{"compound": "Li4AuCu3", "space_group": "Pmm2", "method": "DFT-r2SCAN", "mass density [g/cm^3]": 6.161, "mean nearest-neighbor separation [Å]": 2.560, "unit-cell parameter a [Å]": 2.618, "b-axis lattice constant [Å]": 4.292, "c [Å]": 9.964, "average distance from the Li site to its 7 nearest neighbors [Å]": 2.649}
{"compound": "AgSe", "space_group": "I4/m", "system": "-2.4% uniaxial strain along [001]", "method": "DFT (LDA)", "mean density of states in a window of roughly ±0.2 eV centred on E_F [states/eV per atom]": 0.335}